Relaxed structures from a DFT study of a Ga vacancy near the interface of Si3N4 on the polar faces of Al0.25Ga0.75N

They can include metastable forms and reference structures, such as a clean host or a free molecule. Learned potentials proposed many of the starting structures, and made any amorphous part.

A periodic cell (Al40Ga109H42N292Si100, charge -3), relaxed in HSE06:
583
Lattice="11.0371 11.4701 0 -11.9201 11.4701 0 -0.3003 -0.2072 23.7841" pbc="T T T"
H -4.192 10.327 0.024
H 7.314 10.313 0.022
N 0.039 6.638 0.512
N -1.718 12.671 0.473
N 9.758 12.671 0.467
N -0.4 18.104 0.534
N -2.306 4.41 0.67
N -2.747 15.883 0.676
N -5.824 16.497 0.749
N 0.754 3.524 0.823
N 2.127 8.909 0.835
N -0.914 9.685 0.831
N -7.171 11.078 0.766
N 4.309 11.075 0.773
N -4.928 13.449 0.779
N 6.556 13.45 0.799
N -8.085 14.188 0.82
N 3.393 14.185 0.835
N 0.312 14.995 0.838
N 5.651 16.497 0.767
N -1.354 21.154 0.832
N 3.106 5.81 0.895
N -3.17 7.376 0.92
N -6.233 8.045 0.92
N 5.248 8.049 0.902
N -10.28 11.883 0.908
N -3.612 18.846 0.921
N 1.686 20.372 0.85
N -4.008 10.425 1.01
N 7.478 10.421 1.01
N 1.198 11.888 0.952
N 2.661 17.278 0.957
Ga -1.33 7.858 1.345
Al -2.227 10.97 1.329
Al 9.259 10.974 1.336
Ga -3.188 13.972 1.26
Ga 8.309 13.972 1.262
Ga -1.781 19.335 1.347
Al 0.42 1.678 1.357
Ga -0.518 4.871 1.397
Al 4.758 6.269 1.444
Ga 1.797 7.047 1.363
Al 0.844 10.189 1.431
Ga 6.105 11.744 1.434
Ga -5.385 11.754 1.44
Ga -8.566 12.372 1.443
Ga 2.924 12.36 1.446
Al -0.033 13.148 1.363
Ga -6.233 14.661 1.409
Ga 5.255 14.659 1.408
Ga -0.971 16.344 1.4
Ga -4.093 17.047 1.449
Ga 1.351 18.525 1.383
Al 0.403 21.671 1.428
Ga 2.591 4.111 1.475
Ga -3.635 5.575 1.453
Ga -7.575 9.34 1.509
Ga 3.901 9.321 1.507
Ga 2.142 15.568 1.465
Al 4.324 17.742 1.461
Ga -4.487 8.634 1.554
Ga 6.984 8.63 1.557
N 0.369 1.745 3.248
N -2.252 10.944 3.24
N 9.231 10.94 3.243
N -2.678 2.521 3.258
N -0.519 4.862 3.286
N 4.847 6.33 3.334
N 1.717 7.122 3.322
N -1.381 7.851 3.296
N 0.864 10.081 3.333
N -0.079 13.229 3.274
N -3.126 13.99 3.254
N -6.248 14.801 3.338
N -0.952 16.319 3.31
N -1.814 19.314 3.3
N 0.423 21.548 3.329
N 2.582 4.071 3.389
N -3.653 5.551 3.369
N -6.653 6.33 3.377
N -7.579 9.324 3.426
N 3.899 9.319 3.426
N -5.397 11.685 3.378
N 6.09 11.677 3.376
N -8.434 12.424 3.363
N 3.057 12.425 3.387
N 5.225 14.792 3.361
N 2.138 15.526 3.408
N -4.085 17.022 3.366
N 1.294 18.583 3.374
N -4.531 8.619 3.458
N 6.95 8.616 3.457
Ga -0.929 9.649 3.939
Ga -10.226 11.933 3.937
Ga 1.248 11.914 3.928
Ga -1.824 12.718 3.948
Ga 6.572 13.484 3.941
Al 2.602 17.302 3.93
Ga -1.366 21.127 3.941
Ga -1.351 1.256 3.963
Ga 0.831 3.527 4.028
Ga -2.249 4.294 3.973
Al 3.042 5.842 3.972
Ga -0.021 6.602 3.993
Ga -3.144 7.345 3.987
Al -6.264 8.085 4.022
Al 5.209 8.057 4.038
Al 2.139 8.834 4.015
Ga -4.032 10.446 3.98
Ga 7.461 10.433 3.983
Ga 4.35 11.133 4.045
Ga -4.941 13.5 3.961
Ga 3.469 14.223 3.996
Ga 0.363 14.993 3.97
Ga -2.721 15.76 3.959
Al -5.841 16.527 3.977
Al 5.653 16.529 3.981
Ga -0.474 18.082 3.999
Ga -3.592 18.814 3.988
Al 1.7 20.332 4.004
Ga -7.148 11.169 4.061
Ga -8.032 14.248 4.06
N 3.057 6.098 5.754
N 0.558 3.487 5.85
N -2.274 4.328 5.914
N -0.04 6.575 5.937
N -3.15 7.371 5.921
N -6.284 8.115 5.9
N 5.232 8.157 5.906
N -9.314 8.844 5.906
N 2.142 8.906 5.909
N -0.948 9.662 5.888
N -4.054 10.459 5.929
N 7.429 10.455 5.93
N -10.222 11.919 5.899
N 1.256 11.951 5.897
N -1.804 12.701 5.899
N 9.64 12.666 5.903
N -4.879 13.426 5.915
N 6.55 13.43 5.908
N -7.875 14.078 5.887
N 3.457 14.223 5.936
N 0.338 15.022 5.924
N -2.655 15.776 5.907
N -5.798 16.516 5.858
N 5.651 16.514 5.864
N 2.555 17.313 5.854
N -0.467 18.029 5.947
N -3.573 18.831 5.921
N -1.377 21.114 5.891
N -7.095 11.084 5.998
N 4.373 11.134 5.992
Ga 0.414 1.786 6.545
Ga -2.688 2.507 6.504
Al -0.473 4.787 6.512
Ga -3.617 5.567 6.504
Ga -6.707 6.317 6.52
Ga 4.727 6.296 6.504
Al 1.747 7.082 6.481
Ga -1.355 7.87 6.531
Ga 6.98 8.646 6.51
Ga -4.503 8.651 6.506
Al 3.895 9.348 6.516
Al -7.579 9.357 6.528
Ga -2.268 10.923 6.543
Ga 9.215 10.916 6.547
Al -5.381 11.697 6.528
Al 6.115 11.682 6.533
Ga -3.145 13.971 6.518
Ga -6.286 14.727 6.534
Ga 5.236 14.727 6.534
Ga 2.132 15.522 6.524
Al -0.935 16.277 6.527
Ga -4.059 17.027 6.498
Al 1.281 18.567 6.496
Ga -1.804 19.345 6.537
Ga -10.639 10.161 6.554
Ga 0.83 10.16 6.551
Ga 3.019 12.431 6.565
Ga -8.46 12.476 6.567
Ga -0.049 13.215 6.56
N -0.5 4.799 8.425
N -3.66 5.56 8.444
N 1.721 7.11 8.384
N -7.553 9.318 8.425
N 3.925 9.332 8.417
N -5.377 11.686 8.443
N 6.099 11.687 8.441
N -0.922 16.263 8.426
N -4.084 17.026 8.441
N 1.287 18.564 8.389
N 0.418 1.689 8.538
N -2.719 2.503 8.457
N -6.654 6.312 8.483
N 4.839 6.32 8.478
N -1.374 7.915 8.479
N -4.533 8.627 8.454
N 6.955 8.629 8.46
N -10.626 10.191 8.537
N 0.844 10.203 8.53
N -2.263 10.919 8.499
N 9.214 10.911 8.505
N -8.489 12.456 8.547
N 2.986 12.474 8.531
N -0.017 13.176 8.535
N -3.146 13.974 8.466
N -6.267 14.753 8.509
N 5.192 14.754 8.497
N 2.174 15.479 8.488
N -1.809 19.38 8.483
N 2.623 3.998 8.712
Ga -2.269 4.315 9.02
Ga 3.012 5.771 9.042
Ga -0.027 6.595 9.014
Ga -3.16 7.361 9.014
Al -6.252 8.087 9.031
Al 5.223 8.078 9.016
Ga -2.722 15.783 9.029
Al -5.823 16.503 9.042
Ga -0.478 18.076 9.028
Ga -3.606 18.829 9.016
Ga -1.374 1.243 9.097
Ga 0.886 3.526 9.079
Al -5.37 5.033 9.053
Ga 2.153 8.848 9.097
Ga -9.321 8.861 9.111
Ga -4.05 10.411 9.077
Ga 7.433 10.407 9.084
Ga -7.169 11.138 9.053
Ga 4.315 11.127 9.057
Ga -1.827 12.707 9.11
Ga -4.939 13.476 9.086
Ga 6.551 13.469 9.085
Al -8.036 14.249 9.088
Al 3.461 14.227 9.101
Ga 0.404 14.989 9.13
Ga 2.582 17.286 9.092
Ga -0.916 9.691 9.184
Al -10.193 11.94 9.17
Al 1.28 11.926 9.169
Ga -1.355 21.168 9.187
N -3.135 7.38 10.928
N -6.263 8.078 10.923
N 5.22 8.094 10.916
N -5.783 16.476 10.947
N -3.57 18.854 10.931
N -2.289 4.314 10.954
N -5.352 5 10.95
N -0.019 6.644 10.952
N -4.037 10.403 11.045
N -7.202 11.034 11.01
N 4.269 11.05 11.006
N -7.977 14.206 11.039
N 3.462 14.237 11.006
N -2.718 15.785 10.959
N 2.524 17.312 11.044
N -0.456 18.113 10.956
N -1.411 1.293 11.052
N 2.973 5.877 11.053
N -9.297 8.804 11.086
N 2.175 8.818 11.079
N 7.435 10.412 11.054
N -10.21 11.928 11.128
N 1.252 11.93 11.098
N -1.841 12.764 11.059
N -4.862 13.442 11.07
N 6.598 13.449 11.065
N 0.381 14.971 11.132
N 0.797 3.486 11.168
N -0.919 9.755 11.214
N -1.355 21.226 11.216
Ga -0.502 4.857 11.512
Ga 4.776 6.274 11.544
Ga -0.951 16.338 11.524
Al -2.686 2.579 11.569
Ga -3.612 5.617 11.575
Ga -6.694 6.269 11.558
Ga -1.375 7.895 11.596
Ga -4.491 8.594 11.563
Ga 6.983 8.596 11.559
Al -7.546 9.261 11.598
Al 3.926 9.261 11.587
Ga -5.44 11.63 11.582
Ga 6.028 11.636 11.587
Al -0.083 13.182 11.647
Al -3.127 14.047 11.576
Ga -6.23 14.702 11.629
Ga 5.233 14.698 11.621
Ga -4.061 17.092 11.576
Ga -1.82 19.375 11.602
Al 0.352 1.717 11.658
Ga 2.607 4.063 11.704
Al 1.674 7.073 11.668
Ga -2.343 11.024 11.747
Ga 9.137 11.031 11.739
Ga -8.405 12.442 11.684
Ga 3.043 12.436 11.7
Al 1.229 18.544 11.678
Ga 2.163 15.528 11.779
Ga -10.529 10.124 11.863
Ga 0.943 10.118 11.854
H 0.195 1.458 13.235
H -0.193 12.993 13.228
H -8.002 12.63 13.34
H 3.302 12.604 13.291
N -2.541 2.944 13.383
N -5.828 11.435 13.409
N 5.651 11.488 13.424
N -2.971 14.417 13.386
N -0.69 5.206 13.454
N -3.408 5.764 13.498
N -6.476 6.097 13.46
N 5.017 6.103 13.452
N -1.499 7.816 13.495
N -4.508 8.268 13.454
N 6.977 8.281 13.455
N -1.123 16.671 13.457
N -3.839 17.243 13.496
N -1.931 19.286 13.5
N 2.948 4.274 13.636
N 1.379 7.167 13.55
N -7.426 8.678 13.559
N 4.051 8.686 13.554
N 0.947 18.624 13.554
N -6.346 14.617 13.725
N 5.124 14.608 13.736
N 2.5 15.744 13.663
N -9.902 9.83 13.823
N 1.573 9.842 13.82
N -2.91 11.477 13.811
N 8.571 11.478 13.814
H -0.019 4.541 13.859
Si -2.325 4.565 13.922
H -7.211 9.614 13.938
H 4.259 9.62 13.938
H 6.094 14.861 13.95
Si -2.77 16.037 13.925
H -0.46 16.006 13.877
Si -3.091 7.405 14.003
Si -5.996 7.607 14.042
Si 5.484 7.61 14.034
H -5.384 14.851 13.979
Si -3.529 18.882 14.003
Si -0.224 6.842 14.107
Si -0.661 18.31 14.114
Si -7.376 16.117 14.191
Si 4.101 16.116 14.215
H 0.442 2.645 14.29
Si 2.376 8.351 14.307
H -0.001 14.121 14.303
Si 1.94 19.815 14.315
H -2.172 10.986 14.359
H 9.311 10.984 14.358
Si -6.405 12.788 14.373
Si 5.155 12.819 14.443
Si -4.539 11.2 14.486
Si 6.95 11.196 14.488
Si -3.109 13.196 14.563
Si 8.394 13.196 14.564
N 0.554 3.381 14.999
N 0.104 14.854 15.014
Si 2.175 3.905 15.096
Si -10.583 10.6 15.113
Si 0.893 10.608 15.113
N -4.701 12.859 15.112
N 6.811 12.862 15.149
Si 1.723 15.372 15.126
N -10.4 12.271 15.379
N 1.075 12.279 15.386
N -0.81 10.653 15.536
N -1.249 22.117 15.535
N -2.276 4.314 15.592
N -2.722 15.793 15.595
N -3.023 7.854 15.714
N -8.559 14.206 15.697
N 2.918 14.213 15.712
N -3.462 19.328 15.715
N -1.385 1.837 15.768
N -5.797 7.652 15.756
N 5.682 7.659 15.751
N -4.898 10.181 15.789
N 6.582 10.185 15.79
N -7.284 11.918 15.761
N 4.21 11.945 15.771
N -1.84 13.308 15.769
N -0.394 6.792 15.864
N -7.228 16.303 15.933
N 4.249 16.305 15.95
N -0.834 18.26 15.869
Si -0.86 3.458 16.013
N -8.677 8.044 16.011
N 2.8 8.054 16.005
Si -1.317 14.927 16.023
Si -0.101 0.808 16.13
Si -0.553 12.282 16.134
Si -8.902 12.647 16.14
Si 2.575 12.652 16.146
H -2.429 5.108 16.196
N 1.939 5.251 16.241
H -2.879 16.586 16.199
Si -4.452 8.592 16.286
Si 7.027 8.593 16.286
N 1.494 16.721 16.257
Si -1.679 7.584 16.744
Si -7.111 7.93 16.748
Si 4.365 7.932 16.741
Si -2.12 19.056 16.748
N -10.199 10.021 16.754
N 1.279 10.03 16.754
Si -6.221 10.867 16.768
Si 5.262 10.87 16.775
Si -7.395 14.812 16.821
Si 4.082 14.815 16.842
H -5.539 13.5 16.888
H 5.958 13.524 16.919
Si 3.434 5.393 17.04
Si 0.487 5.752 16.995
Si 0.039 17.22 17.006
Si 2.988 16.865 17.057
Si -0.371 10.205 17.153
Si -0.811 21.673 17.154
Si -8.973 9.16 17.447
Si 2.504 9.163 17.442
N -7.241 9.573 17.383
N 4.237 9.579 17.377
N -0.416 4.215 17.457
N -0.863 15.684 17.466
N -6.245 13.819 17.558
N 5.238 13.832 17.578
H -4.671 6.054 17.692
H -5.111 17.528 17.692
N -1.186 8.918 17.787
N -9.34 12.829 17.784
N 2.145 12.829 17.793
N -1.624 20.387 17.791
N -0.151 0.317 17.859
N -2.082 6.434 17.94
N 4.045 6.703 17.942
N -0.595 11.79 17.861
N -2.522 17.906 17.944
N 3.493 4.007 18.047
N -4.403 8.771 18.004
N 7.076 8.774 18.003
N -5.085 11.593 18.026
N 6.396 11.596 18.033
N 3.604 18.172 17.953
N 3.046 15.478 18.062
H -9.903 12.097 18.188
H 1.581 12.095 18.193
N 0.599 6.749 18.431
N 0.157 18.216 18.44
H -3.186 13.617 18.539
H 8.309 13.613 18.5
Si -3.552 5.997 18.646
Si -3.993 17.468 18.648
Si -4.121 10.365 18.726
Si 7.362 10.365 18.729
Si -9.248 14.204 18.786
Si 2.227 14.203 18.801
Si -1.421 3.894 18.895
Si -1.864 15.364 18.904
N -1.832 2.212 18.971
Si -6.028 12.757 18.996
Si 5.457 12.756 19.009
N -2.275 13.683 18.983
N -3.13 4.432 19.193
Si -0.912 6.517 19.223
N -9.375 8.845 19.185
N 2.105 8.847 19.18
N -3.568 15.905 19.193
Si -1.356 17.987 19.229
Si -1.117 0.69 19.277
Si -1.562 12.158 19.28
N -2.51 10.677 19.352
N 8.972 10.677 19.352
Si -1.379 9.3 19.485
Si -1.817 20.772 19.49
Si -4.982 8.129 19.567
Si 6.497 8.13 19.566
Si 4.268 6.279 19.66
Si 3.827 17.752 19.672
N 1.3 3.034 19.815
Si 1.598 7.265 19.78
N -6.946 11.407 19.802
N 4.533 11.412 19.808
N 0.854 14.503 19.827
Si 1.156 18.737 19.789
N -0.55 4.98 19.92
N -0.993 16.451 19.93
N -8.101 13.764 19.962
N 3.369 13.768 19.984
N -6.499 16.379 20.011
N 4.975 16.378 20.024
N 2.559 5.862 20.115
N -3.987 6.862 20.096
N -6.588 7.928 20.118
N 4.889 7.929 20.111
N 2.116 17.333 20.127
N -4.425 18.336 20.097
N -1.589 7.777 20.164
N -4.844 9.757 20.167
N 6.634 9.758 20.168
N -5.525 13.96 20.207
N 5.95 13.96 20.221
N -2.027 19.248 20.17
Si -4.377 4.06 20.294
Si -4.817 15.527 20.289
N -0.031 9.894 20.43
Si -9.762 10.067 20.424
Si 1.715 10.064 20.42
N -9.784 11.792 20.353
N 1.692 11.792 20.361
N -0.471 21.363 20.438
Si 1.12 4.659 20.462
Si 0.677 16.13 20.471
Si -6.699 9.749 20.65
Si 4.779 9.746 20.65
Si -8.151 12.206 20.649
Si -7.028 14.842 20.601
Si 4.449 14.841 20.615
Si 3.326 12.204 20.658
Si 1.127 1.604 20.902
H -0.388 10.706 20.948
Si 0.682 13.072 20.91
N -0.491 0.938 20.993
N -0.935 12.405 21.001
H -0.826 22.179 20.951
Si -2.791 7.371 21.317
H 0.145 8.219 21.336
Si -3.232 18.845 21.32
N 0.69 7.361 21.383
N 0.25 18.832 21.398
H -0.294 19.693 21.35
N -8.34 9.893 21.514
N 3.138 9.895 21.513
Si -4.221 10.092 21.768
Si 7.258 10.096 21.767
N -4.135 4.324 22.029
N -3.548 11.745 22.027
N 7.93 11.747 22.017
N -4.571 15.791 22.023
N 0.764 4.829 22.168
N -1.94 6.026 22.198
N -3.285 8.74 22.165
N 8.194 8.745 22.167
N -5.951 10.153 22.247
N 5.526 10.152 22.248
N 0.326 16.299 22.182
N -2.378 17.5 22.21
N -7.852 12.415 22.321
N 3.623 12.411 22.333
N -7.412 15.114 22.252
N 4.066 15.113 22.27
Si -1.669 1.256 22.389
N 1.671 2.305 22.38
N -1.373 3.034 22.372
H -6.018 6.133 22.393
H 5.469 6.132 22.372
H -4.345 12.28 22.387
H 7.13 12.289 22.361
Si -2.111 12.723 22.392
N 1.225 13.771 22.395
N -1.811 14.504 22.383
Si -0.172 6.239 22.492
Si -0.613 17.71 22.502
Si -2.523 4.402 22.689
Si -2.966 15.874 22.692
Si -7.428 10.835 22.808
Si 4.051 10.829 22.812
Si -6.158 16.216 22.79
Si 5.322 16.217 22.802
Si 0.371 3.352 22.895
Si -8.498 13.886 22.895
Si 2.98 13.882 22.902
Si -0.076 14.82 22.902
H 1.902 8.701 23.6
H -1.258 9.461 23.594
H 1.456 20.157 23.615
H -1.7 20.934 23.595
H -3.524 7.328 23.696
H -6.503 7.891 23.685
H 4.978 7.904 23.669
H -3.968 18.801 23.698
